First-principles data

According to PBEsol on HSE06 geometries, the Mg–N complex (Mg_In–N_O) in bixbyite In2O3 (charge +2, spin 1, on the In site with 6 O at a mean 2.19 Å, about C1 symmetry, nucleus: In with 5 O at 2.09 to 2.19 Å and 1 N at 2.55 Å, 2.55 Å from the atom with the most spin) (remark: the isotropic part lacks core polarization) has an indium-115 isotropic HFC constant of 1.56 MHz and an anisotropic ¹¹⁵In hyperfine interaction constant b (A∥ = a + 2b) of 6.56 MHz. At the PBEsol on HSE06 geometries level, the P–Si complex (P_In–Si_In) in ZB InP (charge +2, spin 1/2, about Cs symmetry, nucleus: In with 4 P at 2.55 to 2.62 Å, 6.15 Å from the atom with the most spin) (remark: the isotropic part lacks core polarization) shows an indium-115 isotropic HFC constant of 130 MHz and an anisotropic ¹¹⁵In hyperfine interaction constant b (A∥ = a + 2b) of 8.79 MHz.